α-cristobalite SiO2(101) with 4.9 single Si-OH groups per nm², reaction O-AlMe(OiPr)* + OH → O-Al(OH)(OiPr)* + Me (ligand's substitution by a radical; following O-H* + AlMe2(OiPr) → O-AlMe(OiPr)* + CH4; the grafted Al is bonded to one O and one OH of the surface), 1.63 nm² cell by rev-vdW-DF2//r2SCAN+rVV10 (remark: not checked against measurements; a barrierless path may exist; an electron probably moves on adsorption; the saddle may be that of another motion; the surface has already gained unpaired spins) -> barrier height referenced to the adsorbed state 0.37 eV